LDA on r2SCAN+rVV10 geometries run on unsupported 4-cation-layer (001) slab cleaved from ferroelectric o-Hf0.5Zr0.5O2 (Pca21), polar c axis, alternating Hf/Zr planes, (1×2) surface cell, 1 O²⁻ added to the positive face and as many removed from the negative face per 53 Å² (remark: not checked against measurements; it may have no barrier to the lower form; only metastable) finished: E_vac at the face with positive polarisation charge referenced to E_vac at the face with negative polarisation charge = -0.26 eV